Simulation summary

Crystal	Symmetry	Method	Result	expt.
rock-salt TiN	Fm-3m	DFT (PBEsol)	incompressibility 302 GPa	bulk modulus = 318 GPa (rock-salt)
Pd4GeSi3	Pm	DFT (PBEsol)	density of electronic states g(E) within roughly 0.2 eV on either side of the Fermi level 0.244 states/eV per atom	-